Calculated properties

When amorphous Se$_{0.5}$Te$_{0.29}$Ge$_{0.16}$Sb$_{0.05}$ is calculated with r²SCAN with HSE06's shift (remark: a learned potential made the glass; this method failed a lab check: Tauc gap, between like materials), the computed optical band gap E$_{g}$ from the Tauc plot is 1.08 eV.
We ran r²SCAN with HSE06's shift on amorphous Ga30Ge30W20Zn20 oxide (remark: a learned potential made the glass) and found that its computed optical band gap E$_{g}$ from the Tauc plot is 4.24 eV and its n(633 nm) is 1.826.
We ran r²SCAN with HSE06's shift on amorphous Si oxynitride with 70% N (remark: a learned potential made the glass) and found that its computed optical band gap E$_{g}$ from the Tauc plot is 5.00 eV and its n(633 nm) is 1.899.
We ran r²SCAN with HSE06's shift on amorphous Hf$_{0.53}$Pb$_{0.24}$Bi$_{0.23}$O$_{1.65}$ (remark: a learned potential made the glass) and found that its computed optical band gap E$_{g}$ from the Tauc plot is 3.29 eV and its n(633 nm) is 2.204.
When amorphous Ti61Ba39 oxide is calculated with r²SCAN with HSE06's shift (remark: a learned potential made the glass), the computed optical band gap E$_{g}$ from the Tauc plot is 4.55 eV and the n(633 nm) is 2.017.
We ran r²SCAN with HSE06's shift on amorphous As40Te33Se27 (remark: a learned potential made the glass; this method failed a lab check: Tauc gap, between like materials) and found that its computed optical band gap E$_{g}$ from the Tauc plot is 0.968 eV.
When amorphous Si$_{0.67}$Zr$_{0.17}$Y$_{0.16}$O$_{1.92}$ is calculated with r²SCAN with HSE06's shift (remark: a learned potential made the glass), the computed optical band gap E$_{g}$ from the Tauc plot is 5.73 eV and the n(633 nm) is 1.694.
We ran r²SCAN with HSE06's shift on amorphous Se$_{0.55}$S$_{0.4}$As$_{0.05}$ (remark: a learned potential made the glass; this method failed a lab check: Tauc gap, between like materials) and found that its computed optical band gap E$_{g}$ from the Tauc plot is 1.67 eV.
When amorphous Ge32Sb31Ga6S31 is calculated with r²SCAN with HSE06's shift (remark: a learned potential made the glass; this method failed a lab check: Tauc gap, between like materials), the computed optical band gap E$_{g}$ from the Tauc plot is 0.331 eV.
We ran r²SCAN with HSE06's shift on amorphous Si85B15 oxide (remark: a learned potential made the glass) and found that its computed optical band gap E$_{g}$ from the Tauc plot is 8.48 eV and its n(633 nm) is 1.447.
We ran r²SCAN with HSE06's shift on amorphous Pb$_{0.5}$Bi$_{0.15}$Si$_{0.1}$Te$_{0.25}$O$_{1.43}$ (remark: a learned potential made the glass) and found that its computed optical band gap E$_{g}$ from the Tauc plot is 3.22 eV and its n(633 nm) is 2.217.
When amorphous Zr$_{0.5}$Ti$_{0.35}$Nb$_{0.15}$O$_{2.08}$ is calculated with r²SCAN with HSE06's shift (remark: a learned potential made the glass), the computed optical band gap E$_{g}$ from the Tauc plot is 4.25 eV and the n(633 nm) is 2.249.
We ran r²SCAN with HSE06's shift on amorphous La70Ba30 oxide (remark: a learned potential made the glass) and found that its computed optical band gap E$_{g}$ from the Tauc plot is 4.57 eV and its n(633 nm) is 2.024.
We ran r²SCAN with HSE06's shift on amorphous Ta$_{0.48}$Hf$_{0.26}$Al$_{0.15}$Nb$_{0.11}$O$_{2.22}$ (remark: a learned potential made the glass) and found that its computed optical band gap E$_{g}$ from the Tauc plot is 4.61 eV and its n(633 nm) is 2.037.
When amorphous Sb$_{0.52}$Te$_{0.32}$Si$_{0.16}$ is calculated with r²SCAN with HSE06's shift (remark: a learned potential made the glass; this method failed a lab check: Tauc gap, between like materials), the computed optical band gap E$_{g}$ from the Tauc plot is 0.440 eV.
When amorphous Ta55Te45 oxide is calculated with r²SCAN with HSE06's shift (remark: a learned potential made the glass), the computed optical band gap E$_{g}$ from the Tauc plot is 4.07 eV and the n(633 nm) is 2.099.
When amorphous Si$_{0.8}$Al$_{0.2}$O$_{1.9}$ is calculated with r²SCAN with HSE06's shift (remark: a learned potential made the glass), the computed optical band gap E$_{g}$ from the Tauc plot is 7.05 eV and the n(633 nm) is 1.480.
We ran r²SCAN with HSE06's shift on amorphous B$_{0.5}$Y$_{0.32}$Al$_{0.18}$O$_{x}$ (remark: a learned potential made the glass) and found that its computed optical band gap E$_{g}$ from the Tauc plot is 6.57 eV and its n(633 nm) is 1.724.
We ran r²SCAN with HSE06's shift on amorphous Ta$_{0.55}$Bi$_{0.31}$Ti$_{0.14}$O$_{2.12}$ (remark: a learned potential made the glass) and found that its computed optical band gap E$_{g}$ from the Tauc plot is 4.19 eV and its n(633 nm) is 2.213.
We ran r²SCAN with HSE06's shift on amorphous silicon boron oxynitride (Si$_{0.72}$B$_{0.28}$O$_{0.726}$N$_{0.756}$) (remark: a learned potential made the glass) and found that its computed optical band gap E$_{g}$ from the Tauc plot is 4.94 eV and its n(633 nm) is 1.771.
When amorphous Ta$_{0.76}$Bi$_{0.24}$O$_{2.26}$ is calculated with r²SCAN with HSE06's shift (remark: a learned potential made the glass), the computed optical band gap E$_{g}$ from the Tauc plot is 4.33 eV and the n(633 nm) is 2.142.
When amorphous Te$_{0.45}$Se$_{0.35}$Ge$_{0.2}$ is calculated with r²SCAN with HSE06's shift (remark: a learned potential made the glass; this method failed a lab check: Tauc gap, between like materials), the computed optical band gap E$_{g}$ from the Tauc plot is 0.963 eV.
When amorphous Te-Si-Se (25 at.% Si and 25 at.% Se, balance Te) is calculated with r²SCAN with HSE06's shift (remark: a learned potential made the glass; this method failed a lab check: Tauc gap, between like materials), the computed optical band gap E$_{g}$ from the Tauc plot is 1.00 eV.
When amorphous silicon oxynitride (SiO$_{0.615}$N$_{0.923}$) is calculated with r²SCAN with HSE06's shift (remark: a learned potential made the glass), the computed optical band gap E$_{g}$ from the Tauc plot is 4.59 eV and the n(633 nm) is 1.790.
We ran r²SCAN with HSE06's shift on amorphous aluminum boron silicon oxynitride (Al$_{0.47}$B$_{0.34}$Si$_{0.19}$O$_{1.478}$N$_{0.078}$) (remark: a learned potential made the glass) and found that its computed optical band gap E$_{g}$ from the Tauc plot is 6.40 eV and its n(633 nm) is 1.602.
We ran r²SCAN with HSE06's shift on amorphous Al70Ti18Zr12 oxide (remark: a learned potential made the glass) and found that its computed optical band gap E$_{g}$ from the Tauc plot is 4.50 eV and its n(633 nm) is 1.895.
When amorphous Ge14Se86 is calculated with r²SCAN with HSE06's shift (remark: a learned potential made the glass; this method failed a lab check: Tauc gap, between like materials), the computed optical band gap E$_{g}$ from the Tauc plot is 1.61 eV.
We ran r²SCAN with HSE06's shift on amorphous Ge28Sb8Te64 (remark: a learned potential made the glass; this method failed a lab check: Tauc gap, between like materials) and found that its computed optical band gap E$_{g}$ from the Tauc plot is 0.462 eV.
When amorphous Ta$_{0.7}$La$_{0.3}$O$_{2.2}$ is calculated with r²SCAN with HSE06's shift (remark: a learned potential made the glass), the computed optical band gap E$_{g}$ from the Tauc plot is 4.89 eV and the n(633 nm) is 2.092.
When amorphous La$_{0.5}$Ti$_{0.31}$Hf$_{0.19}$O$_{1.75}$ is calculated with r²SCAN with HSE06's shift (remark: a learned potential made the glass), the computed optical band gap E$_{g}$ from the Tauc plot is 4.57 eV and the n(633 nm) is 2.139.
When amorphous silicon calcium oxynitride (Si$_{0.51}$Ca$_{0.49}$O$_{0.633}$N$_{0.585}$) is calculated with r²SCAN with HSE06's shift (remark: a learned potential made the glass), the computed optical band gap E$_{g}$ from the Tauc plot is 4.59 eV and the n(633 nm) is 1.874.
We ran r²SCAN with HSE06's shift on amorphous silicon aluminum oxynitride (Si$_{0.82}$Al$_{0.18}$O$_{0.488}$N$_{0.948}$) (remark: a learned potential made the glass) and found that its computed optical band gap E$_{g}$ from the Tauc plot is 5.07 eV and its n(633 nm) is 1.886.